Simulation summary

PET-MAD-S 1.6 (machine-learned potential) run on TiMoGeSi3 [C2], -1.5% biaxial strain in the (001) plane finished: atomic volume = 14 Å³ per atom